{"compound": "Ag_5 on the α-cristobalite SiO₂(101) surface, surface F concentration 4.9 nm⁻²", "system": "minimum-energy piled-up or vertical arrangement", "method": "r2SCAN+rVV10", "shortest Ag-Ag bond length in the cluster [Å]": 2.63, "d_min(F_surf) [Å]": 2.72, "qB(cluster) [e]": 0.14, "cluster-projected net spin moment, Hirshfeld scheme [Bohr magnetons]": 1.0, "cluster–substrate binding energy excluding the relaxation of the detached cluster (positive = bound) [eV]": 0.68}
{"compound": "6-atom Ag cluster on Ru(0001), with a full layer of H in fcc hollows", "system": "lowest-energy structure lying parallel to the surface", "method": "r2SCAN+rVV10", "shortest Ag-Ag bond length in the cluster [Å]": 2.75, "d_min(H_surf) [Å]": 2.07, "qB(cluster) [e]": 0.74, "cluster-projected net spin moment, Hirshfeld scheme [Bohr magnetons]": 0.0, "cluster–substrate binding energy excluding the relaxation of the detached cluster (positive = bound) [eV]": 6.09}
{"compound": "3-atom Ag cluster on clean Si(100), p(2×2) asymmetric-dimer reconstruction", "system": "minimum-energy piled-up or vertical arrangement", "method": "r2SCAN+rVV10", "remark": "the heaped form may be barely stable, or a saddle", "shortest Ag-Ag bond length in the cluster [Å]": 2.63, "d_min(Si_surf) [Å]": 2.40, "qB(cluster) [e]": -0.18, "cluster-projected net spin moment, Hirshfeld scheme [Bohr magnetons]": 0.0, "cluster–substrate binding energy excluding the relaxation of the detached cluster (positive = bound) [eV]": 4.16}
{"compound": "3-atom Ag cluster on bare NiSi(010), in the setting Pnma, whose b is the shortest axis", "system": "lowest-energy configuration found, surface reaction allowed", "method": "r2SCAN+rVV10", "remark": "it reacts with the surface, and a lower structure may well be missing; the thin slab distorts; the surface is metastable, as it has a lower form", "shortest Ag-Ag bond length in the cluster [Å]": 2.93, "d_min(Si_surf) [Å]": 2.46, "qB(cluster) [e]": -0.12, "cluster-projected net spin moment, Hirshfeld scheme [Bohr magnetons]": 0.0, "cluster–substrate binding energy excluding the relaxation of the detached cluster (positive = bound) [eV]": 7.25}
{"compound": "Ag ad-cluster of 2 atoms on a freestanding MoS₂ sheet one layer thick, lacking one in 16 of its top S atoms", "system": "minimum-energy piled-up or vertical arrangement", "method": "r2SCAN+rVV10", "shortest Ag-Ag bond length in the cluster [Å]": 2.55, "d_min(S_surf) [Å]": 2.49, "qB(cluster) [e]": 0.15, "cluster-projected net spin moment, Hirshfeld scheme [Bohr magnetons]": 0.0, "cluster–substrate binding energy excluding the relaxation of the detached cluster (positive = bound) [eV]": 0.90}
{"compound": "a 4-atom Ag cluster on Al(111)", "system": "lowest flat-lying form", "method": "r2SCAN+rVV10", "shortest Ag-Ag bond length in the cluster [Å]": 2.82, "d_min(Al_surf) [Å]": 2.62, "cluster-projected net spin moment, Hirshfeld scheme [Bohr magnetons]": 0.0, "cluster–substrate binding energy excluding the relaxation of the detached cluster (positive = bound) [eV]": 6.01}
{"compound": "a 3-atom Ag cluster on monolayer WS2", "system": "lowest flat-lying form", "method": "r2SCAN+rVV10", "shortest Ag-Ag bond length in the cluster [Å]": 2.65, "d_min(S_surf) [Å]": 2.85, "qB(cluster) [e]": 0.49, "cluster-projected net spin moment, Hirshfeld scheme [Bohr magnetons]": 0.4, "cluster–substrate binding energy excluding the relaxation of the detached cluster (positive = bound) [eV]": 1.33}
{"compound": "Ag_6 cluster on the clean TiN(100) surface", "system": "minimum-energy piled-up or vertical arrangement", "method": "r2SCAN+rVV10", "shortest Ag-Ag bond length in the cluster [Å]": 2.66, "d_min(N_surf) [Å]": 2.36, "qB(cluster) [e]": -0.43, "cluster-projected net spin moment, Hirshfeld scheme [Bohr magnetons]": 0.0, "cluster–substrate binding energy excluding the relaxation of the detached cluster (positive = bound) [eV]": 4.04}
{"compound": "a 6-atom Ag cluster on Ti(0001)", "system": "lowest heaped or upright form", "method": "PBEsol", "remark": "the program warned about an electronic state; the slab's magnetism may be an artefact", "shortest Ag-Ag bond length in the cluster [Å]": 2.76, "d_min(Ti_surf) [Å]": 2.66, "cluster-projected net spin moment, Hirshfeld scheme [Bohr magnetons]": 0.0, "cluster–substrate binding energy excluding the relaxation of the detached cluster (positive = bound) [eV]": 10.61}
{"compound": "a 5-atom Ag cluster on Pt(111)", "system": "lowest heaped or upright form", "method": "r2SCAN+rVV10", "remark": "the program warned about an electronic state", "shortest Ag-Ag bond length in the cluster [Å]": 2.75, "d_min(Pt_surf) [Å]": 2.73, "qB(cluster) [e]": 0.84, "cluster-projected net spin moment, Hirshfeld scheme [Bohr magnetons]": 0.0, "cluster–substrate binding energy excluding the relaxation of the detached cluster (positive = bound) [eV]": 9.08}
{"compound": "Ag5 cluster on Ta(110)", "system": "minimum-energy piled-up or vertical arrangement", "method": "r2SCAN+rVV10", "shortest Ag-Ag bond length in the cluster [Å]": 2.71, "d_min(Ta_surf) [Å]": 2.73, "qB(cluster) [e]": -1.54, "cluster-projected net spin moment, Hirshfeld scheme [Bohr magnetons]": 0.0, "cluster–substrate binding energy excluding the relaxation of the detached cluster (positive = bound) [eV]": 10.09}
{"compound": "5-atom Ag cluster on clean Ge(100), p(2×2) asymmetric-dimer reconstruction", "system": "lowest-energy structure lying parallel to the surface", "method": "r2SCAN+rVV10", "shortest Ag-Ag bond length in the cluster [Å]": 2.75, "d_min(Ge_surf) [Å]": 2.63, "qB(cluster) [e]": 0.35, "cluster-projected net spin moment, Hirshfeld scheme [Bohr magnetons]": 0.0, "cluster–substrate binding energy excluding the relaxation of the detached cluster (positive = bound) [eV]": 8.06}